Simulation summary

Crystal, Space group, Theory, Remark, Magnetic moment [Bohr magnetons per atom]
Ta₃SBr₇, "Cm, no. 8", r²SCAN+rVV10, -, 0.00
ScRh6Ge4, P-6m2, r2SCAN, -, 0.00
Bi6SeO12, R-3, r2SCAN, -, 0.00
Pd13Ge2, C2/m, r2SCAN, -, 0.00
Sr4Ta2O9, P-3c1, r²SCAN+rVV10, -, 0.00
Li₃Bi₅P₆O₂₄, "P1, no. 1", r²SCAN+rVV10, -, 0.00
Bi₃RhRb, "P2₁/m, no. 11", r²SCAN+rVV10, -, 0.00
monoclinic perovskite ScBiO₃, -, r²SCANh, -, 0.00
V₂DyK₃O₈, "P3̄m1, no. 164", r2SCAN, 4f moments left out, 0.00
kagome-staircase V₂Co₃O₈, -, r²SCAN+U, -, 0.69
ZrHo₂CaN₄, "I4/mmm, no. 139", r2SCAN, 4f moments left out, 0.00
Ga₂InAs₃, "Cc, no. 9", r²SCAN+rVV10, -, 0.00